Computed values

Within r2SCAN+SOC, LaNiO$_3$ (R$\bar{3}$c) (-1.2% uniaxial strain along [1-100]) (remark: doubtful: the differences between the cells may be largely numerical noise or rounding) is found to have a DOS within ~0.2 eV of E$_F$ of 0.297 states/eV per atom.

SrCa$_3$Pt$_2$Pd (R$\bar{3}$m) (R-3m order with 25% unlike pairs) was studied in r2SCAN, where its mass density equals 6.673 g/cm³, its nearest-neighbor distance averaged over all atoms equals 2.981 Å, its unit-cell parameter a equals 5.008 Å and its lattice parameter c equals 48.41 Å.

V5Mo3 (P4/mmm) was studied in LDA, where its DOS within ~0.2 eV of E$_F$ equals 1.046 states/eV per atom.

Tl$_4$MnSnF$_{12}$ (R$\bar{3}$m) (+1% biaxial strain in the (0001) plane, other dimensions held) was studied in PBEsol, where its calculated band-gap energy equals 2.17 eV.

LiSc2BiO6 (R3) (R3 order with 12% unlike pairs) was studied in r2SCAN+D3(BJ), where its energy measured from that of the R3 ordering with an unlike-pair fraction of 100% equals 66.07 meV/atom.

Within PET-MAD-S 1.6 (machine-learned potential), Sr$_2$TaNO$_3$ (Immm) (at 8 GPa) is found to have an atomic volume of 14.0 Å³/atom.

Within HSE06, silver dicyanamide (AgC$_2$N$_3$) (Pnma) (remark: doubtful: it relaxed to a cell whose proportions differ from the given one's by over 8%) is found to have a calculated direct band gap of 5.278 eV.

Within rVV10, MgPt5Sn (P4/mmm) is found to have an E$_f$ of -0.46 eV/atom.

CdB2O4 (I4/m) (-1.2% uniaxial strain along [001]) was studied in MACE-MPA-0 (machine-learned potential), where its E$_{strain}$ equals 1.417 meV/atom and its tension-positive uniaxial stress equals -3.452 GPa.

Within LDA, Sc$_3$Sn (Pm$\bar{3}$m) is found to have a DOS within ~0.2 eV of E$_F$ of 1.846 states/eV per atom, an avg. Fermi velocity v$_F$ of 1.989 10⁵ m/s, an isotropic shear modulus μ (Hill approximation) of 37.98 GPa, an E$_{VRH}$ of 97.60 GPa, a second-order elastic constant C$_{11}$ of 110.3 GPa and a second-order elastic constant C$_{12}$ of 58.26 GPa.

Within LDA, Hg4SSe3 (P3m1) (remark: doubtful: it includes the strain energy of another functional's geometry) is found to have an E$_f$ of -0.22 eV/atom.

Within PBEsol, NaBa$_2$O$_6$Cl (Fm$\bar{3}$m) is found to have a ν (Hill average) of 0.262, a v$_L$ (polycrystal) of 5.480 km s⁻¹, a shear sound speed (polycrystalline) of 3.111 km s⁻¹ and a θ$_D$ from the mean sound velocity of 440.2 K.

Sn$_3$Cd$_3$Se$_5$Te (P4mm) (on the lattice of Sn3Ge3Se5Te) was studied in HSE06, where its DOS within ~0.4 eV of E$_F$ equals 0.110 states/eV per atom.

Sr$_2$IrPtO$_6$ (P$\bar{3}$m1) was studied in MACE-MPA-0 (machine-learned potential), where its E$_f$ equals -1.62 eV/atom.

Within PBEsol+DMFT, Ti$_4$CoAu (P4/mmm) is found to have a highest long-lived on-site d-electron moment in the paramagnetic (PM) phase of 0.305 Bohr magnetons, a largest instantaneous d-shell magnetic moment of 1.667 Bohr magnetons and a quasiparticle mass renormalisation of 1.321.

Cd$_3$BeSeTe$_3$ (P3m1) was studied in MVS, where its m$_h$* (harmonic average over directions) equals 0.449 m_e.

Within OFR2, tungsten diselenide (WSe$_2$) (Pa$\bar{3}$) (at 8 GPa) is found to have a DOS within ~0.4 eV of E$_F$ of 1.088 states/eV per atom.

Hf2InTe4 (P2/m) (+3% uniaxial strain along [010], other dimensions held) was studied in SCAN+rVV10, where its DOS within ~0.2 eV of E$_F$ equals 0.424 states/eV per atom.

orthorhombic BeSiN2 (Pna21) (+1.5% biaxial strain in the (001) plane, other dimensions held) was studied in r2SCAN, where its m$_h$* (harmonic average over directions) equals 0.734 m_e, its E$_{strain}$ equals 6.779 meV/atom and its half-trace of the in-plane stress tensor (compression negative) equals 8.787 GPa.

Within PBEsol, ErCoC (P4$_2$/mmc) (+0.8% uniaxial strain along [100]) is found to have a spin polarisation in the vicinity of the Fermi level of -76.20 %, a maximum site-projected spin moment of 2.671 Bohr magnetons and a tension-positive uniaxial stress of 2.651 GPa.

Within SevenNet-0 (machine-learned potential), VMn$_3$Pd$_{12}$ (P4/mmm) is found to have an atomic volume of 15.2 Å³/atom.

SnBiAs$_2$ (R3m) was studied in r2SCAN+rVV10, where its DOS within ~0.2 eV of E$_F$ equals 0.465 states/eV per atom and its avg. Fermi velocity v$_F$ equals 6.464 10⁵ m/s.

Within r2SCAN+D3(BJ), C$_{16}$H$_{12}$O$_2$Se$_9$ (P$\bar{1}$) (remark: doubtful) is found to have an electron band mass of 7.01 m_e.

Hf$_3$Nb$_3$Ru$_4$Ir$_2$ (P4/mmm) was studied in HSEsol, where its DOS within ~0.4 eV of E$_F$ equals 0.706 states/eV per atom.